Simulation summary

α′-Ag3In (Pm-3m, #221), (111) surface, thickness t = 4.9 Å / r2SCAN+D4 (remark: doubtful) / N(E) within ~0.2 eV of EF: 0.299 states/eV per atom
LuZrSb (I4/mmm, #139) / PBE / N(E) within ~0.2 eV of EF: 0.946 states/eV per atom
MnFe2 (P-3m1, #164), (0001) surface, thickness t = 9.5 Å / PBEsol (remark: doubtful) / N(E) within ~0.2 eV of EF: 1.167 states/eV per atom / spin polarization ratio near the Fermi energy: -11.63 % / maximum atom-resolved spin moment: 2.705 μB
Co2Cu3 (Immm, #71), (001) surface, thickness t = 6.1 Å / PBEsol / N(E) within ~0.2 eV of EF: 0.862 states/eV per atom / spin polarization ratio near the Fermi energy: -61.10 % / maximum atom-resolved spin moment: 1.674 μB
manganese bismuth (P6_3/mmc, #194), (10-10) surface, thickness t = 3.7 Å / PBEsol / N(E) within ~0.2 eV of EF: 0.503 states/eV per atom / spin polarization ratio near the Fermi energy: -47.31 % / maximum atom-resolved spin moment: 3.582 μB
W2MoN3 (Cm, #8), (010) surface, thickness t = 4.3 Å / PBE / N(E) within ~0.2 eV of EF: 0.669 states/eV per atom
Ru3Ga (P63/mmc), (0001) surface, 4.4 Å film / RPBE / N(E) within ~0.2 eV of EF: 1.221 states/eV per atom / maximum atom-resolved spin moment: 0.000 μB
Ag2Cd (Immm, #71), (001) surface, thickness t = 9.0 Å / PBE / N(E) within ~0.2 eV of EF: 0.280 states/eV per atom
Ti (P6/mmm), (11-20) surface, 9.0 Å film / PW91 / N(E) within ~0.2 eV of EF: 1.607 states/eV per atom
Ni3Fe, (111)-oriented film, ca. 10 Å thick, outermost nickel exchanged for palladium / revPBE / N(E) within ~0.2 eV of EF: 0.759 states/eV per atom / maximum atom-resolved spin moment: 3.147 μB
TaGe2 (P6222), (0001) surface, 13.6 Å film / PBE / N(E) within ~0.2 eV of EF: 0.635 states/eV per atom
VCoNiSi6 (I4mm, #107) / LDA / N(E) within ~0.2 eV of EF: 0.323 states/eV per atom
Ta3Ga2 (P4/mbm, #127) / PBEsol / N(E) within ~0.2 eV of EF: 0.316 states/eV per atom
ordered Ta0.5Nb0.5 (Cmmm, #65) / PBEsol / N(E) within ~0.2 eV of EF: 1.382 states/eV per atom / ⟨vF⟩: 5.438 10⁵ m/s
AuAg3 (P6_3/mmc, #194) / LDA / N(E) within ~0.2 eV of EF: 0.296 states/eV per atom
gold (Im-3m, #229), (001) surface, thickness t = 8.3 Å / r²SCAN / N(E) within ~0.2 eV of EF: 0.301 states/eV per atom